According to LC-ωPBE-D3(BJ)/SMD//B3LYP-D4, the aqueous cleavage of the Ge-H bond of GeH(GeH3)2-H (a cluster model of germanium) by OH⁻ (1 further explicit water, etchant at 1 mol/L, direct path with no adduct) (remark: this method missed its lab check; no saddle was found, so a constrained structure stands in for it; with so few waters the separated reactants lie too high, so the etchant seems too reactive) has a relative Gibbs free energy of TS1 (Ge-O bond making, Ge-H bond breaking, 25 °C, separated reactants = 0) of 104.7 kJ mol⁻¹.
According to rev-vdW-DF2, W_5 cluster supported on a MoTe2 monolayer (most stable cluster geometry obtained, surface reaction not included) (remark: the same calculation in r2SCAN+rVV10 missed its lab check; rests on an intact structure that is metastable against reacting with the surface) has an energy to split into supported clusters of 3 and 2 atoms of 6.03 eV.